First-principles data

WCo$_5$ (10$\bar{1}$0) surface (P$\bar{6}$2m), 15.1 Å film / hybrid DFT (HSE06) (remark: doubtful) / vacuum work function 4.66 eV
LaYCu$_4$Si$_4$ (Cmmm) / DFT (r2SCAN) / bulk modulus B 119 GPa